Calculated properties

Compound  Symmetry  System  Functional  Remark  Highest phonon wavenumber at q = 0 (without LO–TO splitting) [cm^-1]
C2 Nb1 Ti3  Pm  -  PBEsol  without LO-TO splitting  678
Ag2 In1 Ta1  P4mm  -  HSE06  without LO-TO splitting  171
Hf4 Rh1 Zn1  P4/mmm  +2% biaxial strain in the (001) plane  HSE06  without LO-TO splitting  174
Cr1 Ni2  P6₃/mmc  on the lattice of CrRh2  HSE06  doubtful; without LO-TO splitting  247